Calculated properties

Within RPBE//r²SCAN+rVV10, the removal of one surface atom as SiF2(g) on H-terminated Si(100)-(2×1), one H per dimer atom, after substituting F for 5.1 H per nm² (A = 1.18 nm² per surface cell) (remark: not checked against measurements; an upper bound) is found to have a removal energy (at the easiest site found, with any ligands taken from the surface) of 3.77 eV.

Within LAK + Landauer transport, the bcc Mo(110)/bcc Ta(110) (2 ML)/bcc Mo(110) trilayer (bottom-to-top order, ≤3.1% strain, close-packed directions aligned) (remark: the same calculation in r2SCAN missed its lab check on sharp joins of pure metals; an idealized interface) is found to have a specific resistance of 0.819 fΩ m², a mean electron reflection probability of 47.0 % and a Landauer conductance per area of 0.5736 ×10¹⁵ S/m².

Within r²SCAN + T-matrix and Boltzmann transport, the point defect Sb_C in 4H-SiC (4H polytype, C(h) site, q = +1, no phonon-carrier scattering, defect concentration 1×10²⁰ cm⁻³, directionally averaged) (remark: this method missed its lab check on dopants that give free carriers; the defect's scattering is probably a little low) is found to have a lattice thermal conductivity at 200 K of 216 W/(m K), a lattice thermal conductivity at 400 K of 114 W/(m K) and a lattice thermal conductivity at 600 K of 81.2 W/(m K).

Within r²SCAN, a Zn atom (bonded to 4 O; 3.02 Å from the defect) at interstitial H (charge +1; as a hydroxyl; nearest metals In at 2.8 Å, Zn at 2.9 Å, In at 3.0 Å, Zn at 3.0 Å and In at 3.1 Å) in InGaZnO4 in a low-density amorphous state at 5.24 g/cm³ (remark: not checked against measurements; a learned potential made the glass; includes a lasting rearrangement of the glass; without the cell's charged background, about 0.2 eV higher per unit of positive charge; with the core hole its sign may differ) is found to have an initial-state Zn 1s binding-energy shift (relative to its element's mean in the defect-free film) of -0.09 eV and an initial-state Zn 1s binding-energy shift (relative to the same atom without the defect) of 0.29 eV.

Pca21-phase Hf0.5Zr0.5O2 doped with 12.5% Al and 6.25% Ce (cation-site basis) and containing 3.12% compensating O vacancies (O-site basis) (zero external stress, random alloy modelled by one Hf13Zr13Al4Ce2O62 SQS) was studied in HSE (remark: not checked against measurements; the polar phase is strongly distorted), where its lattice constant a equals 5.265 Å, its lattice constant b equals 5.006 Å and its lattice constant c equals 5.082 Å.

the gas-phase reaction Bi(SiMe3)3 → Bi(SiMe3)2 + SiMe3 was studied in CCSD(T)//PBE0-D3(BJ) (remark: not checked against measurements), where its bond dissociation enthalpy at 298 K equals 240.2 kJ/mol.

Within optB88-vdW//r²SCAN+rVV10, the reaction O-H* + Ru(tmm)(CO)3 → O-Ru(CO)3(tmm·H)* (Ru(tmm)(CO)3 = tricarbonyl(trimethylenemethane)ruthenium) at a full inhibitor layer of ethanol (bound by EtOH + OH* → C2H5O* + H2O; 5.9 per nm²), less one molecule per cell, on non-crystalline HfO2 with 6.7 surface OH groups per square nanometer (slab cell with a surface area of 1.19 nm²) (remark: not checked against measurements; one patch of a glass that a learned potential made) is found to have a reaction energy (from the separated reactants to the adsorbed products) of 1.06 eV.

Within ωB97M(2)//PBE0-D3(BJ), the gas-phase reaction Ru(allyl)2(CO)2 + H2 → Ru(allyl)H(CO)2 + propene (remark: not checked against measurements) is found to have a reaction enthalpy at 298 K of 48.5 kJ/mol.

the C + Ar system (two neutral atoms in free space) (lowest electronic state found, unrestricted calculation) was studied in scalar-relativistic r²SCAN, where its expectation value of S² (0.8 Å apart) equals 2.01, its expectation value of S² (0.9 Å apart) equals 2.01, its expectation value of S² (1 Å apart) equals 2.01, its expectation value of S² (1.1 Å apart) equals 2.01, its expectation value of S² (1.2 Å apart) equals 2.01 and its expectation value of S² (1.3 Å apart) equals 2.02.

interstitial H in amorphous Ga-Zn oxide (Ga:Zn = 1:1) was studied in DD-PBE0 (remark: a learned potential made the glass; not checked against measurements), where its standard deviation over samples of the transition level (+1/-1, between each charge's most stable site, counting only the hydride at -1) equals 0.16 eV and its standard deviation over samples of the transition level (+1/-1, between each charge's most stable site) equals 0.15 eV.

Within ωB97M-V//r²SCAN+rVV10, the ligand transfer O* + Hacac → O-H* + acac*, which hands acac to a top Y atom (originally bonded to 5 O) on bare bixbyite Y2O3(111) (1.94 nm² cell) (remark: not checked against measurements; a lower path may exist) is found to have an activation barrier (from the adsorbed state) of 0.16 eV, a transition-state energy (relative to the separated reactants) of -1.57 eV and a reverse barrier of 1.17 eV.

gaseous (SiH3)2O (name: disiloxane) was studied in ωB97X-D3(BJ), where its Hirshfeld charge on the central Si atom equals 0.40 e, its Hirshfeld charge on each lone H on the central Si equals -0.08 e and its Hirshfeld charge on the siloxo ligand equals -0.18 e.

Within rev-vdW-DF2, H2O adsorbed on Al-terminated γ-TiAl(110) is found to have a zero-point energy change on adsorption of 0.07 eV, a net Bader charge on the adsorbate of -0.12 e, a work function change on adsorption (one adsorbate per 1.37 nm²) of -0.29 eV and a highest harmonic wavenumber of the adsorbate of 3538 cm-1.

the gas-phase reaction Nb(SiMe3)F4 → NbF4 + SiMe3 was studied in a collision-limit estimate on CCSD(T)//PBE0-D3(BJ) (remark: not checked against measurements), where its log10 of an upper bound on the high-pressure rate constant in s⁻¹ (200 °C) equals -3.5, its log10 of an upper bound on the high-pressure rate constant in s⁻¹ (300 °C) equals 0.4 and its log10 of an upper bound on the high-pressure rate constant in s⁻¹ (400 °C) equals 3.1.

the gas-phase ion-pair formation e⁻ + IrCp(PMe3) → Ir(PMe3)⁺ + Cp⁻ + e⁻ was studied in ωB97M-V//ωB97X-D3(BJ) (remark: not checked against measurements), where its thermochemical threshold energy at 0 K equals 7.97 eV.

Within scalar-relativistic r²SCAN, the K + Hf system (two neutral atoms in free space) (lowest electronic state found, unrestricted calculation) is found to have a net number of unpaired spins (1.3 Å apart) of 3, a net number of unpaired spins (1.4 Å apart) of 3, a net number of unpaired spins (1.5 Å apart) of 3, a net number of unpaired spins (1.6 Å apart) of 3, a net number of unpaired spins (1.8 Å apart) of 3 and a net number of unpaired spins (2 Å apart) of 3.